Crystal & Functional & Remark & Reaction energy ΔE for host + Ge(s) → Ge-substituted host + Mo(s) [eV] \\
\hline
substitutional Ge at the Mo site 5.0 Å below the Si-terminated (112) surface of tetragonal MoSi2 & r²SCAN+rVV10 on rescaled rev-vdW-DF2 geometries & the same calculation in rev-vdW-DF2 missed its lab check on pure metals & 5.06 \\